Calculated properties

## Al<sub>2</sub>B<sub>3</sub>Sb<sub>5</sub> (space group R3m)
r2SCAN meta-GGA results
formation energy: 0.27 eV per atom

## InGa2Sb3 (space group Imm2)
TPSS results
remark: doubtful: it includes the strain energy of another functional's geometry
formation energy: -0.10 eV per atom

## PtIrSi (space group F-43m)
rSCAN results
remark: doubtful: it includes the strain energy of another functional's geometry
formation energy: -0.71 eV per atom

## rutile GeO<sub>2</sub>, Pnnm before geometry optimization
DFT (PBEsol) results
formation energy: -1.64 eV per atom
expt.: formation enthalpy -138.6 kcal/mol (tetragonal, 298 K)

## ScSbGa<sub>4</sub>Al<sub>2</sub>N<sub>8</sub> (space group I-4m2)
DFT (PBEsol) results
remark: doubtful: it includes the strain energy of another functional's geometry
formation energy: -0.77 eV per atom

## InY<sub>3</sub>Al<sub>2</sub>N<sub>6</sub> (space group Cm)
PET-MAD-S 1.6 (machine-learned potential) results
formation energy: -1.34 eV per atom

## spinel In2ZnO4 (space group Fd-3m)
DFT-LDA results
remark: doubtful: it includes the strain energy of another functional's geometry
formation energy: -1.71 eV per atom

## InAl<sub>6</sub>PAs<sub>6</sub> (space group Imm2)
WC results
remark: doubtful: it includes the strain energy of another functional's geometry
formation energy: -0.44 eV per atom

## TaNbN<sub>2</sub> (space group Amm2)
LAK results
remark: doubtful: it includes the strain energy of another functional's geometry
formation energy: -1.12 eV per atom

## CrMoC<sub>2</sub> (space group Pmm2)
SevenNet-l3i5 (machine-learned potential) results
formation energy: -0.02 eV per atom

## Al<sub>4</sub>O<sub>3</sub> (space group P2<sub>1</sub>/m)
PBE+D3(BJ) results
formation energy: -1.88 eV per atom

## WReSeTe<sub>3</sub> (space group Pm)
LAK results
remark: doubtful: it includes the strain energy of another functional's geometry
formation energy: 0.01 eV per atom